Computed values

| crystal | space group | functional | remark | mean distance from the Fe site to its first shell of neighbours [Å] |
|---|---|---|---|---|
| Fe2CaSi4O12 | C2, no. 5 | r2SCAN | not the ground state | 2.036 |
| Fe3Na2P2Cl2 | C2/c, no. 15 | PBEsol | - | 2.387 |